Calculated properties

Task: estimate the r²SCAN result for a Sc_Ta center in TaMn2Ga (space group P4/mmm, no. 123) (1/8 substitution).
Answer: density of states within about 0.4 eV of the Fermi level 0.653 states/eV per atom, spin polarisation near the Fermi level -5.00 %, net spin moment of the cell 28.11 μB and largest spin moment on one atom 2.332 μB

Task: estimate the r²SCAN+rVV10 result for a Ge_In center in Zr5In2Sn (space group I4/mcm, no. 140) (1/8 substitution).
Answer: density of states within about 0.4 eV of the Fermi level 0.997 states/eV per atom

Task: estimate the GGA-PBEsol result for a Ti_Cu center in θ-Al2Cu (12.5% Ti substitution).
Answer: density of states within about 0.4 eV of the Fermi level 0.393 states/eV per atom

Q: What does HSEsol give for a V_Pd^{×} center (site 4 of 5) in ZrPd14Sn (space group P4/mmm, no. 123) (cell size N_atoms = 32)?
A: The density of states within about 0.4 eV of the Fermi level is 0.586 states/eV per atom.

Task: estimate the BEEF-vdW result for a neutral Ta vacancy (next to 4 Mo and 4 Ta) in Ta2WMo2 (space group Fmm2) (35-atom cell).
Answer: density of states within about 0.4 eV of the Fermi level 0.697 states/eV per atom

Q: What does HISS give for MgScPt (space group Pnma, no. 62)?
A: The density of states within about 0.4 eV of the Fermi level is 0.421 states/eV per atom.

Task: estimate the r²SCAN result for a neutral O vacancy (next to 2 Cr) in Ba3ZrCr2O9 (space group P-3m1) (30-atom cell).
Answer: density of states within about 0.4 eV of the Fermi level 0.304 states/eV per atom, spin polarisation near the Fermi level 100 %, net spin moment of the cell 10 μB and largest spin moment on one atom 2.165 μB

Task: estimate the HSE result for a V_Hf^{×} center (14-fold site) in Hf5Fe2Au (space group I4/mcm, no. 140) (cell size N_atoms = 32).
Answer: density of states within about 0.4 eV of the Fermi level 0.599 states/eV per atom

Q: What does BEEF-vdW give for a neutral Sc vacancy (8-fold site) in Sc6Zn5Si (space group Cmmm) (36-atom cell)?
A: The density of states within about 0.4 eV of the Fermi level is 0.795 states/eV per atom.

Task: estimate the GGA-PBEsol result for a Sn_V center in Ti3VC2N2 (space group P4/mmm, no. 123) (1/4 substitution).
Answer: density of states within about 0.4 eV of the Fermi level 0.395 states/eV per atom

Task: estimate the GGA-PBEsol result for a F_i^{×} center in Sc2IrBiO8 (space group Cmmm, no. 65) (cell size N_atoms = 24) (remark: not the ground state; doubtful: the moment doesn't fit the electron count, so bands are partly filled on this k-mesh).
Answer: density of states within about 0.4 eV of the Fermi level 0.291 states/eV per atom, spin polarisation near the Fermi level 18.63 %, net spin moment of the cell 2.858 μB and largest spin moment on one atom 0.592 μB

Task: estimate the r²SCAN result for an Ag_Pt center in Y2Pt (space group Pnma, no. 62) (1/8 substitution).
Answer: density of states within about 0.4 eV of the Fermi level 0.901 states/eV per atom

Task: estimate the GGA-PBEsol result for TaNb4Si3 (space group C2/c, no. 15).
Answer: density of states within about 0.4 eV of the Fermi level 0.549 states/eV per atom

Q: What does HISS give for MgRh2Pt (space group P4/mmm, no. 123)?
A: The density of states within about 0.4 eV of the Fermi level is 0.424 states/eV per atom.

Q: What does HSE give for a Rh_Cu center in CaCu2O3 (space group Pmmn, no. 59) (12.5% Rh substitution) (remark: doubtful: it relaxed to a cell whose proportions differ from the given one's by over 8%)?
A: The density of states within about 0.4 eV of the Fermi level is 0.119 states/eV per atom.

Q: What does HSE give for a Cr_Mo center in V2MoAl (space group P4_2/mmc, no. 131) (1/8 substitution)?
A: The density of states within about 0.4 eV of the Fermi level is 0.708 states/eV per atom.

Task: estimate the HISS result for an As_Al center (next to 4 Al and 8 Ni) in Ni5Al3 (space group Cmmm, no. 65) (1/12 substitution).
Answer: density of states within about 0.4 eV of the Fermi level 0.328 states/eV per atom

Q: What does LDA give for a S_Se center in Ti3NSe (space group Cmcm, no. 63) (1/6 substitution)?
A: The density of states within about 0.4 eV of the Fermi level is 0.634 states/eV per atom.

Task: estimate the HSE result for a V_Pd^{×} center (9-fold site) in SrPd3Si (space group P4/nmm, no. 129) (cell size N_atoms = 40).
Answer: density of states within about 0.4 eV of the Fermi level 0.317 states/eV per atom

Q: What does rMS-RPBEl give for La2FeGaC (space group P4/mmm, no. 123)?
A: The density of states within about 0.4 eV of the Fermi level is 0.677 states/eV per atom, the spin polarisation near the Fermi level is -2.14 % and the largest spin moment on one atom is 1.379 μB.

Q: What does GGA-PBEsol give for a B_N center (site 1 of 5) in Ti3Cr3CN5 (space group P3m1, no. 156) (1/20 substitution) (remark: not the ground state; doubtful: the cell isn't fully relaxed)?
A: The density of states within about 0.4 eV of the Fermi level is 0.575 states/eV per atom, the spin polarisation near the Fermi level is 19.14 %, the net spin moment of the cell is 15.61 μB and the largest spin moment on one atom is 2.097 μB.

Task: estimate the MS-PBEl result for PtFe (space group Pmma).
Answer: density of states within about 0.4 eV of the Fermi level 0.789 states/eV per atom, spin polarisation near the Fermi level -49.42 % and largest spin moment on one atom 3.129 μB
Measurements on PtFe (CuAuI type, P4/mmm) find an ordered moment of 2.8 μB (for Fe, 300 K, ordered, moment parallel to c, neutron diffraction).

Task: estimate the r²SCAN result for Mn4Fe2Pd2Co3Ni (space group I4mm, no. 107).
Answer: density of states within about 0.4 eV of the Fermi level 0.434 states/eV per atom, spin polarisation near the Fermi level -35.60 %, largest spin moment on one atom 3.897 μB and energy of mixing from Mn2FePdNi2 and Mn2FePdCo2 in the P4mm structure -24.92 meV/atom

Q: What does HSE give for a neutral N vacancy (site 2 of 2) in Al4N2PAs (space group P3m1) (32-atom cell)?
A: The density of states within about 0.4 eV of the Fermi level is 0.096 states/eV per atom.